At the HSE06 level, Li on Ga's site next to interstitial H in beta-Ga2O3 in C2/m (charge 0, spin 1/2, on the Ga site with 4 O at a mean 1.84 Å, about C1 symmetry, nucleus: Ga with 4 O at 1.83 to 1.86 Å, 3.28 Å from the atom with the most spin) (remark: the sign means little, as η is near 1) shows a ⁶⁹Ga quadrupolar coupling constant C_Q of 15.9 MHz and an asymmetry parameter η of 0.91.
At the r2SCAN level, a Zn atom (bonded to 4 O; 3.01 Å from the defect) at an O vacancy holding one H (charge -1; as H on metal; the missing O was bonded to 1 Ga and 2 Zn; nearest metals Ga at 1.5 Å, Zn at 1.5 Å, Zn at 1.9 Å, Zn at 3.1 Å and Zn at 3.2 Å) in amorphous Ga-Zn oxide (Ga:Zn = 1:5) (remark: not checked against measurements; a learned potential made the glass; it may ionize in a larger cell; metals trap two of the electrons, and in HSE06 such forms are almost never as stable as charge +1; without the cell's charged background, about 0.2 eV higher per unit of positive charge; with the core hole its sign may differ) shows an initial-state zinc 1s core-electron binding energy minus its mean value in the film without defects of 0.03 eV and a ΔE_B(Zn 1s, initial state) with respect to the same site in the defect-free cell of 0.03 eV.